First-principles data

orthorhombic GeMo$_2$Si$_3$ in Amm2, No. 38 by DFT (r2SCAN) => computed bandgap energy 0.00 eV
Be2Zn2TeS3 in Cm by BEEF-vdW => computed bandgap energy 1.99 eV
monoclinic Ge$_3$Mn$_4$Sc$_4$Si in Pm, No. 6 by hybrid DFT (HSE06) (remark: not the ground state) => computed bandgap energy 0.00 eV
(100) tetragonal Hg$_4$S$_5$Zn surface in I-4m2, No. 119, d$_{slab}$ = 8.1 Å by HSE12 => computed bandgap energy 2.05 eV
trigonal As$_6$CsNa$_{15}$Rb$_2$ in P31m, No. 157 by DFT (LDA) => computed bandgap energy 0.00 eV
Fe4CoAl2 in R-3m, (0001) surface, 5.8 Å film by DFT (r2SCAN) => computed bandgap energy 0.00 eV
monoclinic I$_6$Pb$_2$Sr in C2/m, No. 12 by vdW-DF2 => computed bandgap energy 2.28 eV
orthorhombic PtTa in Pmma, No. 51 by hybrid DFT (HSE06) => computed bandgap energy 0.00 eV [measured: PtTa (phase not stated): band gap 0 eV (a metal, no gap)]
(101) tetragonal TiW$_2$ surface in I4/mmm, No. 139, d$_{slab}$ = 11.9 Å by HSE12s => computed bandgap energy 0.00 eV
monoclinic AsCoHfZr in P2$_1$/m, No. 11 by hybrid DFT (HSE06) => computed bandgap energy 0.00 eV
orthorhombic AsBaBiPd$_2$ in Fmmm, No. 69 by DFT-PBEsol (remark: doubtful: it relaxed to a cell whose proportions differ from the given one's by over 8%) => computed bandgap energy 0.00 eV
monoclinic Ag$_2$BiKNa$_3$Sb in Pm, No. 6 by HSEsol => computed bandgap energy 0.98 eV
monoclinic AuBr$_4$Tl in C2/m, No. 12, 2D slab, 4 monolayers by DFT (r2SCAN) => computed bandgap energy 0.95 eV
monoclinic Al$_3$Ga$_5$P$_2$Sb$_6$ in Pm, No. 6 by hybrid DFT (HSE06) => computed bandgap energy 0.33 eV
Sc3ZnAl3Si2 in P-62m by SG4 => computed bandgap energy 0.00 eV
AlB$_2$ (aluminum diboride), (10-11)-oriented film, ~10 Å thick, outermost Al replaced by Ti by DFT-PBEsol => computed bandgap energy 0.00 eV
(11-20) rhombohedral Ga$_4$InP$_5$ surface in R3m, No. 160, d$_{slab}$ = 7.8 Å by hybrid DFT (HSE06) => computed bandgap energy 1.96 eV
tetragonal Ga$_6$Sr in P4/mmm, No. 123 by DFT (r2SCAN) => computed bandgap energy 0.00 eV
Al$_3$CuNi, (11-20)-oriented film, ca. 8 Å thick by hybrid DFT (HSE06) => computed bandgap energy 0.00 eV
(110) tetragonal Ru$_5$SnTi$_4$ surface in P4/mmm, No. 123, d$_{slab}$ = 6.5 Å by hybrid DFT (HSE06) => computed bandgap energy 0.00 eV
(110) tetragonal InNb$_3$ surface in P4/mmm, No. 123, d$_{slab}$ = 9.6 Å by HSE12s => computed bandgap energy 0.00 eV [measured: bulk InNb3 (Pm-3n): band gap 0 eV (a metal, no gap)]
(110) cubic CrGeMnV surface in F-43m, No. 216, d$_{slab}$ = 4.1 Å by r²SCAN+rVV10 (remark: doubtful) => computed bandgap energy 0.00 eV
Ca$_2$MgRh$_3$, (10-10)-oriented film, ≈10-Å-thick layer with the outermost Ca substituted by La, indices in the ordered crystal's lattice basis by HISS => computed bandgap energy 0.00 eV
orthorhombic GeSnTe$_2$ in Pmc2$_1$, No. 26, 2D slab, 1L by hybrid DFT (HSE06) => computed bandgap energy 1.18 eV